With HSE06-D3(BJ)//r2SCAN+rVV10, we obtain for the etch step (*O)2SiF2 + HF(g) + HF(g) → (*O)SiF3 + *OH + HF(g) (HF breaking the Si-O back bond, with a second HF as the proton's relay) on α-quartz SiO2(0001) with a geminal silanol density of 9.7 × 10^14 OH/cm² (1.44 nm² slab cell) (remark: r2SCAN+rVV10 missed its lab check on barriers; a higher saddle may lie on the way; the saddle covers only a later part of the step) an E(TS) − E(adsorbed state) of 1.54 eV and a TS energy relative to separated reactants of 0.43 eV. Calculations on the reaction PCl3(g) → PCl2* + Cl* (dissociative adsorption; the two halves go to opposite ends of two neighbouring dimers) at whichever two nearby dimer atoms give the lowest path (bare Si and bare Si) on clean Si(001)-2×1 (2.36 nm² cell) with rev-vdW-DF2//r2SCAN+rVV10 (remark: r2SCAN+rVV10 missed its lab check on barriers) yield a barrier height referenced to the adsorbed state of 0.26 eV, a transition state energy with respect to the isolated reactants of -0.56 eV and a backward reaction barrier of 2.10 eV. Calculations on the reaction CH3* + H* → CH4(g) (recombinative desorption) at two bonded surface atoms (Ge-CH3 and Ge-H) on otherwise H-terminated Si(110) (in-plane supercell area 1.25 nm²) with RPBE//r2SCAN+rVV10 (remark: r2SCAN+rVV10 missed its lab check on barriers) yield a reaction barrier referenced to the starting point of the path of 2.44 eV and a reverse reaction barrier relative to the adsorbed product state of 1.93 eV. With HSE06-D3(BJ)//r2SCAN+rVV10 with a ωB97M-V cluster correction, we obtain for the etch step (*N)2(*NH)SiH + H2O(g) → (*N)2SiH(OH)···*NH2 (H2O adding across the Si-N back bond (to *NH)) on (0001) surface of β-Si3N4 terminated by NH2 (6.0 nm⁻²) and NH (6.0 nm⁻²) (A_cell = 1.50 nm²) (remark: r2SCAN+rVV10 missed its lab check on barriers) an E_act (adsorbed reactants → TS) of 1.70 eV, a barrier height relative to the separated reactants of 1.29 eV and a ΔE‡_rev of 0.78 eV. With rev-vdW-DF2//r2SCAN+rVV10, we obtain for the reaction ZrCp(NMe2)3 → Zr(C5H5)(NMe2)2* + NMe2* (ZrCp(NMe2)3 = (cyclopentadienyl)tris(dimethylamido)zirconium) on amorphous HfO2 with 6.7 OH/nm² (in-plane cell area 1.19 nm²) (remark: r2SCAN+rVV10 missed its lab check on barriers; a lower path may exist; includes a rearrangement of the surface; one patch of a glass that a learned potential made; the saddle may be that of another motion) a surface reaction barrier starting from the adsorbed state of 1.51 eV.